Calculated properties

Q: What does HSE06 give for Ca on Hf's site next to Si on Hf's site in monoclinic HfO2 (P21/c) (charge -1, spin 1/2, about C1 symmetry, nucleus: Si with 5 O at 1.67 to 1.84 Å, part of the defect, 1.73 Å from the atom with the most spin) (remark: this charge is never the stable one; the isotropic part lacks core polarization)?
A: The principal ²⁹Si hyperfine value (smallest in size) is 19.1 MHz, the principal ²⁹Si hyperfine value (middle in size) is 20.2 MHz and the principal ²⁹Si hyperfine value (largest in size) is 20.8 MHz.

Q: What does r2SCAN give for In on Ir's site in IrO2 (P42/mnm)?
A: The Bader charge of In is 2.05 e, the magnetic moment of In is 0 μB, the relaxation volume is 5.9 Å³ and the shortest In-O distance is 2.06 Å.

Q: What does HSE06 + one-dimensional multiphonon theory give for a complex of indium on the zinc site and the hydrogen interstitial in wurtzite ZnO (P6$_3$mc) (N↑ − N↓ equivalent to 1 μB at q = +1 and 0 μB at q = 0, higher-lying local minimum at q = +1) (remark: one charge is never the lowest (negative U); the pair isn't bound at some charges; other routes probably dominate; depends on where the coupling is taken; such values missed their lab check badly, and real capture can be far faster)?
A: The direct multiphonon capture cross-section at 300 K (hole capture at charge 0) is 1.3e-17 cm², the direct multiphonon capture cross-section at 150 K (hole capture at charge 0) is 1.3e-17 cm², the direct multiphonon capture cross-section at 450 K (hole capture at charge 0) is 1.5e-17 cm², the direct multiphonon capture coefficient at 300 K (hole capture at charge 0) is 1.2e-10 cm³/s and the activation energy of the capture cross-section near 300 K (hole capture at charge 0) is 0.01 eV.

Q: What does r2SCAN give for Pt on Zr's site in monoclinic ZrO2 (P21/c) (net spin 2 μB at charge +2 and 1 μB at charge +1) (remark: the same atoms are lower as another defect; one charge would lose its carrier to a band; such energies were too low in their lab check)?
A: The vertical emission energy if radiative (electron capture at charge +2) is 3.74 eV.

Q: What does a mean-field microkinetic model on r²SCAN+rVV10//rev-vdW-DF2 (worse than guessing on published processes) give for thermal ALD NiAl on an Al-terminated NiAl (100) substrate, with a Ni(CH2CHCH2)Cp dose followed in turn by AlI$_3$ and H$_2$ doses (doses: 10 Pa for 2 s then 100 Pa for 10 s then 100 Pa for 10 s, with 5 s purges) (remark: this model missed its lab check; growth from the precursor alone may be false; the precursor already loosens a ligand as it lands; the model has no sink for the precursor's carbon, so any that stays limits growth; no growth of NiAl; that may be false, as this functional puts deposition too far uphill)?
A: The net Al growth per cycle (100 °C) is 0.00 atoms/nm² and the net Ni growth per cycle (100 °C) is 0.00 atoms/nm².

Q: What does r2SCAN give for interstitial F in ZrC (Fm-3m) (F takes a site of C and pushes that atom out, under 1 bar each of HF and H2, if no compound forms) (remark: not checked against measurements)?
A: The log10 of the solubility in F atoms per host atom (100 °C) is -28.4, the log10 of the solubility in F atoms per host atom (400 °C) is -17.2 and the log10 of the solubility in F atoms per host atom (800 °C) is -11.9.

Q: What does HSE06 ΔSCF on r²SCAN geometries give for a Zn atom (neighbours O at 1.99, 2.02 and 2.06 Å; H at 1.61 Å; nearest metal Zn at 2.69 Å; 1.61 Å from the defect) at an O vacancy holding one H (charge -1; as H on metal; the missing O was bonded to 2 In and 2 Zn; nearest metals In at 1.4 Å, In at 2.3 Å, Zn at 2.4 Å, Zn at 3.1 Å and Zn at 3.1 Å) in a-In–Ga–Zn–O with cation ratio In:Ga:Zn = 2:1:3 (remark: not checked against measurements; a learned potential made the glass; it may ionize in a larger cell; metals trap two of the electrons, and in HSE06 such forms are almost never as stable as charge +1; without the cell's charged background, about 0.2 eV higher per unit of positive charge)?
A: The core-level Zn 2p binding-energy shift (relative to its element's mean in the defect-free film) is 0.28 eV.

Task: estimate the LAK with a full core hole on r²SCAN geometries result for an O atom (neighbours Zn at 1.92 Å (which has 4 O), Zn at 1.94 Å (4 O), In at 2.09 Å (5 O), Zn at 2.10 Å (5 O)) in amorphous In-Zn oxide (In:Zn = 1:2) (defect-free, quenched sample 4, 1 eV broadening, energy scale calibrated to ZnO's measured peak) (remark: not checked against measurements; a learned potential made the glass).
Answer: peak cross-section of the O K-edge absorption (1st of 3 peaks) 1.13 Mb, peak cross-section of the O K-edge absorption (2nd of 3 peaks) 0.65 Mb and peak cross-section of the O K-edge absorption (3rd of 3 peaks) 0.39 Mb

Q: What does BEEF-vdW on rev-vdW-DF2 geometries give for an ordered monolayer of the alcohol C4H10O (R-OH → RO* + H*, R = butyl, H* on a surface anion) on clean β-Ga$_2$O$_3$ (010) surface (3-molecule cell, 4.37 molecules/nm²) (remark: not checked against measurements; the uncoated surface has a lower, rebuilt form; includes a rearrangement of the surface)?
A: The reaction energy per molecule (from the uncoated surface and the gas, negative if favourable) is -1.65 eV.

Task: estimate the DD-PBE0 on HSE06 geometries result for Cu on Y's site in cubic Y2O3 (Ia-3) (charge +1, spin 1/2, on the Y site with 6 O at a mean 2.28 Å, about C1 symmetry, nucleus: O with 1 Cu at 1.90 Å and 3 Y at 2.29 to 2.41 Å, 3.09 Å from the atom with the most spin).
Answer: isotropic ¹⁷O hyperfine coupling a -2.36 MHz, axial ¹⁷O hyperfine coupling b (A∥ = a + 2b) -3.27 MHz, quadrupole coupling eQVzz/h of ¹⁷O -7.03 MHz and net spin on the atom (in its Voronoi cell) 0.018 electrons

Q: What does harmonic transition-state theory on r²SCAN+rVV10//rev-vdW-DF2 give for the elementary step CH$_3$CCCHCCHCH* → CHCHCCHC* + CH$_3$C* on CoSi$_2$(110) with mixed Co/Si termination (remark: the same calculation in rev-vdW-DF2 missed its lab check on barriers)?
A: The log10 of the forward rate constant in s⁻¹ (200 °C) is 0.3, the log10 of the forward rate constant in s⁻¹ (300 °C) is 2.4, the log10 of the forward rate constant in s⁻¹ (400 °C) is 3.8 and the log10 of the backward rate constant in s⁻¹ (300 °C, per site at unit coverages) is 1.2.

Q: What does HSE06 on r²SCAN geometries give for an O atom (bonded to 1 In and 2 Ga; 3.93 Å from the defect) at an O vacancy holding two H (charge 0; as two H on metals; the missing O was bonded to 1 In and 2 Ga; nearest metals Ga at 1.6 Å, Ga at 2.1 Å, In at 2.4 Å, Ga at 3.2 Å and Ga at 3.6 Å) in amorphous In-Ga oxide (In:Ga = 1:5) (remark: such values missed their lab check; a learned potential made the glass)?
A: The quadrupole coupling C_Q of ¹⁷O is 5.38 MHz.